We ran r2SCAN on HSE06 geometries on an Ag-on-Ga substitution in ZnGaInO4 [P2/m] (Ga and Zn ordered in rows, charge +1, spin 1/2, about Cs symmetry, nucleus: Ga with 5 O at 1.89 to 2.14 Å, 2.14 Å from the atom with the most spin) (remark: the isotropic part lacks core polarization; in a test radical the isotropic part was over 25% off the all-electron value) and found that its isotropic hyperfine parameter a(⁶⁹Ga) is -42.0 MHz and its Ga-69 dipolar hyperfine constant A_dip (A∥ = A_iso + 2A_dip) is -0.61 MHz. We ran r2SCAN on HSE06 geometries on a Sb-on-N substitution in GaN (charge +2, spin 1, about C1 symmetry, nucleus: Ga with 3 N at 1.89 to 1.92 Å and 1 Sb at 2.47 Å, 2.47 Å from the atom with the most spin) (remark: the ground state is unsure; the isotropic part lacks core polarization; in a test radical the isotropic part was over 25% off the all-electron value) and found that its isotropic hyperfine parameter a(⁶⁹Ga) is -43.4 MHz and its Ga-69 dipolar hyperfine constant A_dip (A∥ = A_iso + 2A_dip) is 11.2 MHz.